We ran r2SCAN+rVV10 on a two-dimensional crystal of Mo1 Se4 W1 (Pmma) (2 ML) and found that its ionization energy is 5.23 eV. We ran r2SCAN+rVV10 on a two-dimensional crystal of Bi1 Sb1 Se1 Te2 (P2_1/m) (number of layers: 1) and found that its electron band mass is 0.11 m_e. When a slab model of the (10-10) surface of N3 Nb1 Ta2 (roughly 14 angstroms thick, using the ordered phase's crystallographic axes, outermost nitrogen atoms replaced by phosphorus) is calculated with RPBE, the D(E) averaged from about 0.2 eV below to about 0.2 eV above E_F is 0.344 states/eV per atom. We ran DFT (r2SCAN) on the (0001) face of Au3 Mg2 (P-3m1) (film 5.6 angstroms in thickness) (remark: doubtful: it includes the strain energy of another functional's geometry) and found that its surface energy γ is 0.74 J/m2. We ran hybrid DFT (HSE06) on the (0001) surface of ilmenite-type ZnTiO3 (R-3) (9.2 Å film) and found that its conduction band minimum below the vacuum level is 2.66 eV. When a slab model of the (110) surface of Ru1 Sc1 (around 9 angstroms thick, outermost scandium swapped out for niobium) is calculated with DFT (PBE), the D(E) averaged from about 0.2 eV below to about 0.2 eV above E_F is 0.779 states/eV per atom. We ran DFT (PBE) on La1 Rb1 Si4 (C222_1) and found that its D(E) averaged from about 0.4 eV below to about 0.4 eV above E_F is 0.262 states/eV per atom. We ran rev-vdW-DF2 on the point defect Fe_Mo in Mo1 S4 Ti1 (P-6m2) (site fraction 1/4) (remark: doubtful) and found that its D(E) averaged from about 0.4 eV below to about 0.4 eV above E_F is 0.361 states/eV per atom and its DOS spin polarization near E_F is 14.57 %.